| Formula | Symmetry | Theory | Remark | Magnetic moment [μB/atom] |
|---|---|---|---|---|
| tetragonal Au4Zr9C6 | I4/mmm | r²SCAN | the magnetic order is undecided | 0.00 |
| rhombohedral NaGaO2 (sodium gallate) | R-3m | r²SCAN+rVV10 | - | 0.00 |
| cubic Zn6SiCl16 | I-43m | r²SCAN | - | 0.00 |
| CsLiO | P21/c | r²SCAN+rVV10 | - | 0.00 |
| tetragonal TlIrTi2 | I4/mmm | r²SCAN | the magnetic order is undecided | 0.00 |
| orthorhombic BiCuCs2 | Cmcm | GGA-PBEsol | - | 0.00 |
| tetragonal Ti4BaO3N3 | I4/mmm | r²SCAN | - | 0.00 |
| rhombohedral InZn3AuPd3 | R3m | r²SCAN | - | 0.00 |